KLaHf2O6 [Imm2], (100) surface, 11.7 Å film
functional: HSEsol
theoretical band gap: 5.24 eV

SnBiSbTe4 [R3m], sheet, 1 layer
functional: HSE06
remark: doubtful
electron affinity: 4.30 eV

Pd-Hg compound PdHg, (110) surface slab, ~11 Å thick, outermost Hg replaced by Fe
functional: LDA
theoretical band gap: 0.00 eV

titanium platinum silicide TiPtSi2 [Pmn21], (010) surface, 11.3 Å slab
functional: PBE
mean distance to the nearest neighbour: 2.514 Å
distance between the film's outermost nuclei: 9.982 Å
shortest distance between two atoms: 2.401 Å